An O atom (neighbours Ga at 1.87 Å (which has 4 O), In at 2.09 Å (6 O), In at 2.13 Å (5 O), Zn at 2.31 Å (5 O)) in amorphous InGaZnO4 (a-InGaZnO4) (quenched sample #7, defects: none, rearranged to lower energy, broadening: 1 eV, energy calibration: measured ZnO peak) was studied in r2SCAN with a full core hole (remark: not checked against measurements; a learned potential made the glass), where its peak cross-section of the O K-edge absorption (1st of 2 peaks) equals 1.37 Mb and its peak cross-section of the O K-edge absorption (2nd of 2 peaks) equals 0.80 Mb.